{"formula": "Ge5SSe3Te", "sg": "R3m", "xc": "HSE06", "calculated maximum bandgap in the neighbourhood of the Fermi energy [eV]": 0.505, "calculated HOMO-LUMO energy gap ΔEHL [eV]": 0.505}
{"formula": "Fr2AgBiCl6", "sg": "Fm-3m", "xc": "HSE06", "calculated maximum bandgap in the neighbourhood of the Fermi energy [eV]": 2.848, "calculated HOMO-LUMO energy gap ΔEHL [eV]": 2.848}
{"formula": "triclinic CaGe2O5", "case": "Ag replacing Ge (site 3 of 3), 1 in every 8 substituted", "xc": "HSE06", "calculated maximum bandgap in the neighbourhood of the Fermi energy [eV]": 1.939, "calculated HOMO-LUMO energy gap ΔEHL [eV]": 1.939, "cell spin magnetic moment [μ_B]": 1, "largest single-site spin moment (m_max) [μ_B]": 0.722}
{"formula": "Ga2PbBr6", "sg": "R3", "xc": "DD-r2SCANH", "calculated maximum bandgap in the neighbourhood of the Fermi energy [eV]": 4.525, "calculated HOMO-LUMO energy gap ΔEHL [eV]": 4.525}